Computed values

Task: estimate the HSE06 result for monoclinic KAsS2 (Pc, #7).
Answer: theoretical smallest valence-to-conduction band separation at the same k-point 2.47 eV

Q: What does HSE06 give for cubic thallium hexachlorostannate (Tl2SnCl6) (Fm-3m, #225)?
A: The theoretical smallest valence-to-conduction band separation at the same k-point is 3.70 eV.

Task: estimate the HSE06 result for orthorhombic RbLiTlAsO4 (Cmc21, #36).
Answer: theoretical smallest valence-to-conduction band separation at the same k-point 4.94 eV and theoretical band gap including spin-orbit coupling 4.55 eV

Task: estimate the HSE06 result for triclinic RbInSi2Te6 (P1, #1).
Answer: theoretical smallest valence-to-conduction band separation at the same k-point 2.25 eV